Calculated properties

Compound & Space group & System & Method & Result \\
\hline
barium ditelluride & I4/mcm, no. 140 & - & r²SCAN+rVV10 & nearest neighbours (Te–Te) 2.79 Å; nearest neighbours (Ba–Te) 3.58 Å \\
Mg3CdO4 & Cmmm, no. 65 & at 600 K & r2SCAN & lattice thermal conductivity within one 100 nm grain (a) 3.2 W/(m K); lattice thermal conductivity within one 100 nm grain (b) 3.0 W/(m K); lattice thermal conductivity within one 100 nm grain (c) 4.4 W/(m K) \\